Simulation summary

compound; symmetry; system; method; result
MnCoFe2; No. 123; -; PBEsol; average volume per atom 10.8 Å^3/atom
Sn2Ni8ZrBa; No. 65; -2.25% uniaxial strain along [100], other dimensions held; PBE; "electronic density of states near the Fermi level (within about 0.4 eV) 0.927 states/eV per atom; total energy per atom referenced to zero strain 4.923 meV atom⁻¹; uniaxial stress (tension positive) -4.275 GPa"